DFT results

[HSE06+D3] BiNO4 (space group Aem2, no. 39), two-dimensional structure, 1 layer: avg. NN distance r_NN = 1.566 Å, thickness d from the bottommost to the topmost atom = 9.065 Å, lattice parameter a = 5.665 Å, lattice parameter b = 5.779 Å
[PBEsol] CaIn2SnBi2 (space group Pmc2_1, no. 26), (110) surface, 4.2 Å film: avg. NN distance r_NN = 3.041 Å, film thickness measured between the outermost atomic centers = 3.089 Å, minimum atomic pair distance r_min = 2.995 Å
[r²SCAN] RuRh4Al5 (space group P4/mmm, no. 123), (110) surface, 6.3 Å film: avg. NN distance r_NN = 2.539 Å, film thickness measured between the outermost atomic centers = 4.272 Å, minimum atomic pair distance r_min = 2.496 Å
[HSE06] ThNCl (space group P4/nmm), (100) surface, 12.1 Å film: avg. NN distance r_NN = 2.537 Å, film thickness measured between the outermost atomic centers = 10.24 Å, minimum atomic pair distance r_min = 2.213 Å
[HSE06] SrAg2SeTe (space group P3m1, no. 156), (11-20) surface, 6.8 Å film: avg. NN distance r_NN = 2.772 Å, film thickness measured between the outermost atomic centers = 5.113 Å, minimum atomic pair distance r_min = 2.630 Å
[r²SCAN] MoAl2 (space group Cmcm, no. 63), (001) surface, 11.0 Å film: avg. NN distance r_NN = 2.599 Å, film thickness measured between the outermost atomic centers = 9.304 Å, minimum atomic pair distance r_min = 2.580 Å
[r²SCAN] CaAg2Ga (space group R-3m, no. 166), (10-10) surface, 7.8 Å film: avg. NN distance r_NN = 2.805 Å, film thickness measured between the outermost atomic centers = 6.345 Å, minimum atomic pair distance r_min = 2.625 Å
[r²SCAN] Sr6PtBi2 (space group P-62m), (10-10) surface, 7.6 Å film: avg. NN distance r_NN = 3.260 Å, film thickness measured between the outermost atomic centers = 6.678 Å, minimum atomic pair distance r_min = 3.231 Å